According to r2SCAN, Pa2Pb2S7 (Imm2) has a hole effective mass along the c axis of 0.26 m0, an effective hole mass parallel to a of 0.47 m0 and a hole effective mass along the b axis of 26 m0.
According to r²SCAN+rVV10, Ba3In2Sb4 (Pnnm) has a hole effective mass along the c axis of 0.16 m0, a hole effective mass along the b axis of 0.42 m0 and an effective hole mass parallel to a of 2.2 m0.
According to r²SCAN+rVV10, Br6K2NaRb3 (C2/m) has a hole mass along an axis tilted 8° from [101] of 3.2 m0 and an effective mass of holes in the plane normal to that direction of 3.4 m0.
According to r²SCAN+rVV10, As3CsMg3Zn (Pmm2) has an effective hole mass parallel to a of 1.0 m0, a hole effective mass along the c axis of 1.3 m0 and a hole effective mass along the b axis of 2.2 m0.
According to r²SCAN+rVV10, LiPaS4Y (Imma) has a hole effective mass along the b axis of 4.5 m0.
According to r²SCAN+rVV10, AuO2Rb5Te (P4/mmm) has an in-plane (ab) hole effective mass of 2.2 m0 and a hole effective mass along the c axis of 8.9 m0.
At the r²SCAN+rVV10 level, Br6ErGeTl (P312) shows an in-plane (ab) hole effective mass of 1.5 m0 and a hole effective mass along the c axis of 2.2 m0.
According to r2SCAN, LaIn3S6 (P21/m) has a hole effective mass along the c axis of 0.75 m0, a hole effective mass along the b axis of 1.7 m0 and an effective mass of holes normal to the (100) plane of 6.8 m0.
According to r²SCAN+rVV10, ordered SnSe0.75S0.25 (Pm) has a hole effective mass along the b axis of 0.24 m0, a hole effective mass at 7° from the a axis of 0.48 m0 and a hole effective mass mh* at 7° from the (001) normal of 2.8 m0.
At the r2SCAN level, Al2GeMgO6 (C2/c) shows an effective hole mass parallel to a of 1.6 m0, an out-of-plane hole effective mass (⊥ ab) of 3.3 m0 and a hole effective mass along the b axis of 23 m0.
According to r²SCAN+rVV10, C2H12Br4HgN6 (C2/c) has a hole effective mass along the b axis of 3.6 m0, a hole effective mass at 12° from the a axis of 4.8 m0 and a hole effective mass mh* at 12° from the (001) normal of 9.3 m0.
At the r2SCAN level, Li2NaO4Ta (I-42m) shows an in-plane (ab) hole effective mass of 5.0 m0 and a hole effective mass along the c axis of 3.0 m0.